First-principles data

MoO2Br2 adsorbed on Si-terminated Mo3Si(110) precovered with 7.4 Cl per nm², slab cell with a surface area of 1.35 nm²; RPBE//rev-vdW-DF2 (remark: the same calculation in rev-vdW-DF2 missed its lab check on clean surfaces; the layer rearranges into a higher form than its reference, and a lower one may exist); adsorption energy, with more negative values meaning stronger binding: 0.06 eV
aqueous [Ir(C3H4N2)(OH)(H2O)4]²⁺, octahedral, singlet, ligand bound by 1 ring N, protonated at ring N; ligand, in any protonation state: pyrazole; ωB97M-V/SMD//B3LYP-D4 with 12 explicit outer waters (remark: a structure keeps a stray imaginary mode); sum of IAO charges on the outer-shell water molecules: 0.50 e
Mo(110)/m-HfO2(010)/Mo(110) stack with 5.6 extra O atoms per nm², Mo atom (bonded to 1 H at 1.85 Å and 10 Mo at 2.60 to 3.18 Å; bonded to the added H; in the electrode's outer plane) at H on O's site (1.8 Å into the monoclinic HfO2(010) from the electrode's outer plane) in a stack; r²SCAN ΔSCF (remark: atoms' shifts narrowly missed their lab check; one small model of the interface); Mo 3d5/2 core-electron binding energy (CEBE) from the Fermi level, with one-line calibration to experiment: 227.78 eV; E_B(Mo 3d) − mean E_B(Mo 3d, defect-free electrode interior): -0.35 eV
amorphous InZnO_x (In/Zn = 2/1), nearest metal to an H on metal at an O vacancy holding one H (charge +1); HSE06 on r²SCAN geometries (remark: such values missed their lab check; a learned potential made the glass; some sites include a lasting rearrangement of the glass); zinc-67 quadrupolar coupling magnitude C_Q averaged across 7 sites where the atom is zinc: 25.4 MHz; minimum absolute nuclear quadrupole coupling constant C_Q of zinc-67 among 7 sites where that atom is zinc: 16.1 MHz; ⁶⁷Zn NMR quadrupolar coupling magnitude abs(C_Q), highest of 7 Zn sites: 35.5 MHz; site-to-site variation in the absolute ⁶⁷Zn quadrupole coupling constant C_Q (1σ, 7 zinc sites): 7.6 MHz
zinc substituting for hafnium near the interface of amorphous HfO2 on amorphous InGa3Zn2O8, 0.1 Å deep in the a-InGa3Zn2O8 layer measured from interface 1, bonded to 6 O; TASK (remark: one site in one model; shallow levels aren't counted; includes a wider rearrangement of the stack; its depth differs with its charge); energetically favored charge state with the Fermi level at the top of the valence band of amorphous InGa3Zn2O8: 1 e; stable charge q with the Fermi energy at the amorphous InGa3Zn2O8 conduction-band edge: -2 e
zinc-blende gallium monoarsenide, defect pair of As-site Se and As-site N, charge 0, spin 1/2, about Cs symmetry, nucleus: Ga with 4 As at 2.45 to 2.47 Å, 7.61 Å from the atom with the most spin, mean of 2 alike; HSE06 (remark: this charge is never the stable one; the cell is far too small for this state; rough, as it's sensitive to the k-mesh; the isotropic part lacks core polarization); ⁶⁹Ga isotropic hyperfine coupling: 149 MHz; dipolar hyperfine coupling T(⁶⁹Ga) (A∥ = A_iso + 2T): 2.16 MHz
ScF3(100) at its fivefold site, reaction Sc(THF)* + THF(g) → Sc(THF)2* at a top Sc atom (originally bonded to 5 F), 1.62 nm² cell; HSE06-D3(BJ)//r²SCAN+rVV10 (remark: not checked against measurements; a state may be metastable; includes a rearrangement of the surface); ΔE_uptake of the ligand: 0.23 eV
the first transition state in the aqueous cleavage of the Si-O bond of Si(OSiH3)2(O⁻)-OSiH3 (a cluster model of SiO2 in an alkali) by H3PO4, 3 further explicit waters, etchant at 1 mol/L, associative path; at this point: Si-O forms; ωB97M-V/SMD//B3LYP-D4; bond order (Wiberg) of the Si–O linkage to the departing fragment: 0.70; IAO atomic charge at the Si centre: 1.88 e; IAO charge on the leaving O: -1.01 e; Si-O Wiberg bond order (forming bond): 0.22